Within GGA-PBEsol, Ta (space group Im-3m) (+0.75% biaxial strain in the (001) plane) is found to have a resistivity times mean free path, ρλ (in the basal plane) of 4.218 10⁻¹⁶ Ω m², a resistivity times mean free path, ρλ (along c) of 4.049 10⁻¹⁶ Ω m², an energy relative to the unstrained cell of 1.597 meV/atom and a mean in-plane stress, positive in tension of 1.793 GPa.